Simulation summary

We ran DFT (PBEsol) on a neutral 180° wall between polar domains in SnS-structured monolayer SnGeS2 (top Ge–S, bottom Sn–S) (initial wall position between rows, 10-cell supercell containing two walls) (remark: not checked against measurements; the wall may be at a saddle, and functionals differ widely) and found that its wall line energy γDW (negative values indicate a preference for stripes) is 44.83 meV/Å, its wDW from the steepest inter-row gradient is 4.9 Å and its max. polar off-centering between DWs divided by the monodomain value is 0.99.